First-principles data

When the (001) surface of rock-salt LuBi [Fm-3m] (15.5 Å film) is calculated with PBEsol (remark: doubtful: it includes the strain energy of another functional's geometry), the E_surf is 0.61 J m-2.

When orthorhombic ordered InP0.5As0.5 [No. 31] is calculated with r²SCAN, the G_VRH is 31.06 GPa, the Young's modulus (Voigt–Reuss–Hill average) is 79.98 GPa, the ν_H is 0.287, the Vickers hardness (empirical model) is 4.691 GPa, the aggregate compressional wave velocity V_P is 4.498 km/s and the transverse elastic wave velocity in the polycrystal is 2.457 km/s.

When BeAlGaO4 [P21/m] is calculated with PBE, the harmonic mean of the directional hole effective masses is 2.637 m0, the G_VRH is 57.40 GPa, the Young's modulus (Voigt–Reuss–Hill average) is 152.7 GPa, the highest zone-center phonon frequency of the computed cell is 847.4 cm-1, the ΔE_mix vs. P21/m BeGa2O4 and P21/m BeAl2O4 is 7.013 meV/atom and the ν_H is 0.330.

When the (11-20) surface of BAlP2 [R3m] (3.5 Å film) is calculated with revTPSS (remark: doubtful: it includes the strain energy of another functional's geometry), the E_surf is 0.52 J m-2.

We ran r2SCAN+SOC on orthorhombic WCoP (001) [No. 62] (6.7 Å film) and found that its work function is 4.30 eV.

We ran PBEsol on neutral N_i in monoclinic ordered Hf0.6Zr0.4N [No. 12] (30-atom cell, from the pure elements) (remark: doubtful) and found that its energy of formation is 2.84 eV.

We ran LDA on a (111) film of Sn (about 8 Å thick) and found that its work function is 3.90 eV.

When the (001) surface of PdSbSe [P213] (6.3 Å film) is calculated with r2SCAN+rVV10, the electron affinity is 4.83 eV.

When B2 AlCo is calculated with PBE, the DOS within ~0.2 eV of E_F is 0.385 states/eV per atom and the mean Fermi speed is 3.398 10⁵ m/s.

We ran WC on 2H-ZnS (10-10) (16.7 Å film) and found that its electron affinity is 4.05 eV. Experiment gives ZnS (phase not stated) an electron affinity of 3.9 eV (300 K).

When Ga substituting for Cd in ZnCdGeSiO6 [R3] (1 in 4) is calculated with r²SCAN, the substitution energy is 0.97 eV.

When a (100) slab of ordered Ti0.5Zr0.5 (about 8 Å thick ({11-20} on the underlying hexagonal axes), with Nb for the outermost Ti) is calculated with PBEsol, the average distance from each atom to its closest neighbor is 2.811 angstrom, the vertical distance between the top and bottom atoms is 6.204 angstrom and the nearest-neighbour distance from a substitution site to the rest of the slab is 2.594 angstrom.

When the (111) surface of Na2O [Fm-3m] (16.0 Å film) is calculated with HSE06@PBE, the electron affinity is 1.29 eV.

When tetragonal SnTi2N3Br (110) [No. 123] (10.8 Å film) is calculated with PET-OMat-S (machine-learned potential), the E_surf is -0.30 J m-2.

When tetragonal NbTiHfN3 (110) [No. 107] (8.7 Å film) is calculated with PBEsol, the average distance from each atom to its closest neighbor is 2.105 angstrom, the separation of the film's two opposite outermost atomic planes is 6.994 angstrom and the minimum atomic pair distance r_min is 2.025 angstrom.

We ran PBE on triclinic Sn2Si4CGe5 [No. 1] and found that its lattice parameter a is 3.906 angstrom, its length of lattice vector b is 6.923 angstrom and its c-axis length is 10.55 angstrom.

When the (111) surface of In [Im-3m] (5.5 Å film) is calculated with r2SCAN+rVV10 (remark: doubtful: it includes the strain energy of another functional's geometry), the E_surf is 0.49 J m-2. In experiments on In (phase not stated), the mean surface energy is 0.674 J/m² (high temperature, printed temperature unit doubtful).

When tetragonal GeC3 [No. 115] is calculated with PBE, the calculated bandgap is 1.38 eV.

We ran HSE06@PBE on the (100) surface of GeSiO4 [Pmn21] (4.2 Å film) and found that its calculated direct gap E_g,dir is 1.881 eV.

When the (110) surface of TiTaGe2Si2 [F222] (6.3 Å film) is calculated with r²SCAN (remark: doubtful: it includes the strain energy of another functional's geometry), the E_surf is 1.70 J m-2.

When monoclinic ordered YTa0.5Nb0.5O4 [No. 5] is calculated with revTPSS, the electron effective mass is 3.34 m0.

We ran PBEsol on neutral Sb_Sn in NaCl-type SnSb (32-atom cell) and found that its DOS within ~0.4 eV of E_F is 0.469 states/eV per atom.

When cubic PbF2 [No. 225] is calculated with PW91, the calculated direct gap E_g,dir is 4.580 eV. Measurements on it find a band gap of 5.0 eV (cubic).

We ran PBEsol on Cd_Sb in rhombohedral Bi3Pt2Sb [No. 148] (1 in 4) and found that its DOS within ~0.4 eV of E_F is 0.416 states/eV per atom.